First-principles data

- V2Mn5Co2Al3 (101) in Immm: r2SCAN work function Φ 3.81 eV
- GdMnNi2Cu2 (100) in Imm2: r2SCAN work function Φ 3.63 eV